crystal & space group & system & functional & remark & ⁶⁷Zn isotropic hyperfine interaction A$_{iso}$ [MHz] & b(⁶⁷Zn) (hyperfine convention A∥ = a + 2b) [MHz] \\
\hline
wurtzite zinc(II) oxide & P6$_3$mc, No. 186 & complex formed by Mg replacing Zn and a Zn-site vacancy (MgZn–VZn), charge +1, spin 3/2, about Cs symmetry, nucleus: Zn with 4 O at 1.94 to 2.01 Å, 2.01 Å from the atom with the most spin, mean of 2 alike & PBEsol on HSE06 geometries & the isotropic part lacks core polarization & -5.84 & 0.81 \\